Calculated properties

Crystal	Space group	System	Method	Result
(110)-oriented TiVC2 surface	P4/mmm, no. 123	12.6 Å thick	SevenNet-l3i5 (machine-learned potential)	E_surf 1.58 J/m2
orthorhombic ruthenium ditelluride	-	Bi at the Ru position, on 1 of 8 sublattice sites	GGA-PBE	length of lattice vector a 5.469 angstrom; length of lattice vector b 6.618 angstrom; lattice parameter c 4.148 angstrom; average bond length at the dopant site (6 nearest neighbors) 3.013 angstrom; relative change in volume per atom 6.931 %